formula, space group, theory, ScMnCo2C–ScMnFe2C mixing energy (P4/mmm endmembers as reference) [meV per atom], GH [GPa], VRH-averaged elastic modulus E [GPa], Γ-point frequency of the computational cell's topmost phonon branch [1/cm], Voigt-Reuss-Hill Poisson ratio ν_VRH, aggregate compressional wave velocity VP [km s⁻¹]
C2CoFe3Mn2Sc2, Fmmm, GGA-PBEsol, -3.670, 105.4, 269.5, 731.6, 0.279, 7.089